Computed values

[DFT (PBEsol)] KCaClBr2 [Cmcm]: lowest optical phonon at the zone centre (negative if imaginary) = 38.78 cm⁻¹
[PET-OMAD-S (machine-learned potential)] Sc6Sn2Si [P-62m]: lowest optical phonon at the zone centre (negative if imaginary) = 93.83 cm⁻¹
[DFT (PBEsol)] IrCuZnGa [I-4m2, #119]: lowest optical phonon at the zone centre (negative if imaginary) = 90.95 cm⁻¹
[MACE-MPA-0 (machine-learned potential)] Ti4CuZn [P4/mmm, #123]: lowest optical phonon at the zone centre (negative if imaginary) = 101.2 cm⁻¹
[DFT (PBEsol)] Hf2FeCu [P4/mmm]: lowest optical phonon at the zone centre (negative if imaginary) = 78.82 cm⁻¹
[PET-OMat-S (machine-learned potential)] CaYS2 [P4/mmm, #123]: lowest optical phonon at the zone centre (negative if imaginary) = 118.5 cm⁻¹
[DFT (PBEsol)] Hg2Zn3S4Se [I-4m2, #119]: lowest optical phonon at the zone centre (negative if imaginary) = 27.26 cm⁻¹
[DFT (PBEsol)] TaNbCrRu [P4mm, #99]: lowest optical phonon at the zone centre (negative if imaginary) = 112.4 cm⁻¹
[PET-MAD-S 1.6 (machine-learned potential)] Ti5In [Cmmm, #65]: lowest optical phonon at the zone centre (negative if imaginary) = 138.2 cm⁻¹
[PET-OMAD-S (machine-learned potential)] Mg3Y3CuSi2 [P-62m, #189]: lowest optical phonon at the zone centre (negative if imaginary) = 119.0 cm⁻¹
[DFT (PBEsol)] WPd4Au [Pmmm, #47]: lowest optical phonon at the zone centre (negative if imaginary) = 67.40 cm⁻¹
[WC] Cs4KAu5 [P4/mmm, #123]: lowest optical phonon at the zone centre (negative if imaginary) = 24.45 cm⁻¹
[PET-OMat-S (machine-learned potential)] Sc5Ir4In [P4/mmm, #123]: lowest optical phonon at the zone centre (negative if imaginary) = 40.88 cm⁻¹
[MACE-MPA-0 (machine-learned potential)] Hf2ZrTiN4 [C2/m, #12]: lowest optical phonon at the zone centre (negative if imaginary) = 95.57 cm⁻¹
[PET-OMat-S (machine-learned potential)] Sc4TiSb5 [I4/mmm, #139]: lowest optical phonon at the zone centre (negative if imaginary) = 39.72 cm⁻¹
[MACE-MPA-0 (machine-learned potential)] IrAlO4 [Cmmm, #65]: lowest optical phonon at the zone centre (negative if imaginary) = 106.7 cm⁻¹
[DFT (PBEsol)] LaAu4AgGa2 [R-3m, #166]: lowest optical phonon at the zone centre (negative if imaginary) = 49.17 cm⁻¹
[PET-OMat-S (machine-learned potential)] CoNiCu3Al5 [P4mm]: lowest optical phonon at the zone centre (negative if imaginary) = 82.32 cm⁻¹
[DFT (PBEsol)] MgLaCuGa2 [I-4m2, #119]: lowest optical phonon at the zone centre (negative if imaginary) = 84.33 cm⁻¹
[PET-OMAD-S (machine-learned potential)] Ti3MoC3 [Cmcm, #63]: lowest optical phonon at the zone centre (negative if imaginary) = 151.3 cm⁻¹
[PET-OMAD-S+D3(BJ) (machine-learned potential)] Ga2Te5 [C2/m, #12]: lowest optical phonon at the zone centre (negative if imaginary) = 42.73 cm⁻¹
[DFT (PBEsol)] Cu2ZnSiO4 [C2/m, #12]: lowest optical phonon at the zone centre (negative if imaginary) = 116.6 cm⁻¹
[DFT (PBEsol)] SrYCuS3 [P21/m]: lowest optical phonon at the zone centre (negative if imaginary) = 60.93 cm⁻¹
[DFT (r2SCAN)] LaMn3Ge2 [P63/mmc] (remark: doubtful): lowest optical phonon at the zone centre (negative if imaginary) = 40.27 cm⁻¹